Q: What does DFT-r2SCAN give for orthorhombic Fe5Pt4Co (Pmmm)?
A: The density of states within about 0.2 eV of the Fermi level is 0.723 states/eV per atom, the spin polarisation near the Fermi level is -58.83 % and the largest spin moment on one atom is 3.187 μB.

Q: What does DFT-r2SCAN give for La4YZr3Bi2Sb2 (C2)?
A: The density is 7.380 g/cm³, the mean distance to the nearest neighbour is 3.174 Å, the lattice constant a is 6.373 Å, the lattice constant b is 17.50 Å, the lattice constant c is 6.374 Å and the β of the conventional cell is 91.20 °.